Simulation summary

hybrid DFT (HSE06) predicts that cubic Ba<sub>2</sub>LaFeO<sub>6</sub> (Fm-3m) (remark: not the ground state; doubtful: two programs disagree under PBEsol) has a calculated band gap of 2.20 eV.
DFT (PBEsol) predicts that monoclinic NaAgNb<sub>6</sub>O<sub>16</sub> (C2) has a mean high-frequency relative permittivity of 6.126 and a static refractive index n(0) averaged over directions of 2.475.
DFT (r2SCAN) gives cubic Ga<sub>4</sub>Bi<sub>3</sub>Sb (P-43m) a volumetric mass density of 6.834 g cm⁻³, an avg. NN distance r<sub>NN</sub> of 2.706 angstrom, a cell parameter a of 6.297 angstrom, an avg. distance from Sb to its 4 NNs of 2.685 angstrom and an avg. distance from Bi to its 4 NNs of 2.741 angstrom.
PET-OMat-S (machine-learned potential) predicts that rhombohedral BaCu<sub>2</sub>In (R-3m) has an average volume per atom of 25.3 Å³/atom.
OFR2 predicts that triclinic ordered Mg<sub>0.5</sub>Cd<sub>0.5</sub>Se<sub>0.25</sub>S<sub>0.75</sub> (P1) has a ΔE<sub>f</sub> of -1.02 eV atom⁻¹.
EV93 predicts that triclinic InPO<sub>2</sub>S<sub>2</sub> (P1) has a mean high-frequency relative permittivity of 3.518 and a static refractive index n(0) averaged over directions of 1.876.
DFT (PBEsol) gives tetragonal SrHfSb (I4/mmm) an average volume per atom of 28.2 Å³/atom.
MS-B86bl gives orthorhombic BaCa<sub>3</sub>ZnAg (Imm2) (remark: doubtful: it includes the strain energy of another functional's geometry) a ΔE<sub>f</sub> of -0.13 eV atom⁻¹.
DFT (PBEsol) gives orthorhombic ordered In<sub>0.8</sub>Ga<sub>0.2</sub>Sb (Imm2) (-2.4% (001) biaxial strain) (remark: without LO-TO splitting) a top zone-centre optical mode of 209 cm-1.
optB88-vdW predicts that Ta2HfAl9 (Fmmm) has an average DOS within approximately ±0.4 eV of the Fermi level of 0.246 states/eV per atom.
DFT (r2SCAN) gives orthorhombic Ti<sub>3</sub>Zn<sub>2</sub>Al (Cmmm) a volumetric mass density of 5.393 g cm⁻³, an avg. NN distance r<sub>NN</sub> of 2.783 angstrom, a cell parameter a of 3.980 angstrom, a unit-cell edge length b of 11.95 angstrom, a c lattice constant of 3.901 angstrom and an average distance from the Al site to its 12 nearest neighbors of 2.798 angstrom.
DFT (r2SCAN) gives tetragonal BaSr<sub>2</sub>InO (P4/mmm) an average DOS within approximately ±0.2 eV of the Fermi level of 0.789 states/eV per atom, a ħω_p (directional average) of 2.878 eV, an ab-plane unscreened plasma frequency of 3.067 eV, a c-axis Drude plasma frequency of 2.458 eV, a ρ<sub>0λ</sub> averaged over transport directions of 23.21 10⁻¹⁶ Ω m² and an in-plane ρ<sub>0</sub> × λ (⊥ c) of 20.33 10⁻¹⁶ Ω m².
DFT (r2SCAN) predicts that rhombohedral BaTiO<sub>3</sub> (+2.4% (0001) biaxial strain) has an out-of-plane strain normal to (0001) of -0.532 %.
DFT (LDA) gives cubic PdAl<sub>2</sub>F<sub>6</sub> (Fm-3m) (in the PdTl<sub>2</sub>F<sub>6</sub> lattice) a calculated lowest direct band-gap energy E<sub>dir</sub> of 0.172 eV.
hybrid DFT (HSE06) predicts that monoclinic ordered AgInSe<sub>1.5</sub>Te<sub>0.5</sub> (C2) has an avg. distance from Ag to its 4 NNs of 2.712 angstrom.
GAM gives CrB-type ScSi (-3% uniaxial deformation along [010]) (remark: without LO-TO splitting) a top zone-centre optical mode of 488 cm-1.
MACE-MPA-0 (machine-learned potential) gives tetragonal ordered Rb<sub>3</sub>Au<sub>2</sub>Br<sub>0.5</sub>Cl<sub>0.5</sub> (I4/mmm) a ΔE<sub>f</sub> of -0.83 eV atom⁻¹.
PBE0 predicts that smithsonite (ZnCO<sub>3</sub>) has a calculated lowest direct band-gap energy E<sub>dir</sub> of 7.572 eV.
DFT (r2SCAN) predicts that monoclinic ordered TaSi<sub>0.5</sub>Ge<sub>1.5</sub> (C2) has an average DOS within approximately ±0.2 eV of the Fermi level of 0.271 states/eV per atom, a ħω_p (directional average) of 3.864 eV and a ρ<sub>0λ</sub> averaged over transport directions of 20.81 10⁻¹⁶ Ω m².
vdW-DF3-opt2 gives orthorhombic Ag<sub>2</sub>GeS<sub>3</sub> (Cmc2<sub>1</sub>) a ΔE<sub>f</sub> of -0.29 eV atom⁻¹. In the lab, it shows a formation enthalpy of -198 kJ/mol (298 K, EMF).
DFT (r2SCAN) predicts that monoclinic Ag<sub>3</sub>TaS<sub>2</sub>Te<sub>2</sub> (C2) has an average volume per atom of 27.5 Å³/atom.
DFT (PBEsol) gives Pt4Si3Ge (Pm) an average DOS within approximately ±0.4 eV of the Fermi level of 0.248 states/eV per atom, a Hill shear modulus of 69.50 GPa, an aggregate Young's modulus Y (VRH) of 185.4 GPa, a highest Γ-point phonon frequency of the simulation cell of 397.7 cm-1, a mixing energy relative to PtSi and PtGe in the Pnma structure of 4.063 meV atom⁻¹ and a ν<sub>VRH</sub> of 0.334.
DFT (PBEsol) gives SrCaLi2P2 (P-3m1) a reciprocal of the direction-averaged inverse hole effective mass of 0.244 m_e, a Hill shear modulus of 40.52 GPa, an aggregate Young's modulus Y (VRH) of 95.87 GPa, a second-order elastic constant C<sub>11</sub> of 117.1 GPa and a second-order elastic constant C<sub>12</sub> of 23.09 GPa.
HISS+SOC gives rhombohedral ordered In<sub>0.4</sub>Ga<sub>0.6</sub>P<sub>0.4</sub>Sb<sub>0.6</sub> (R3m) a calculated lowest direct band-gap energy E<sub>dir</sub> of 0.154 eV.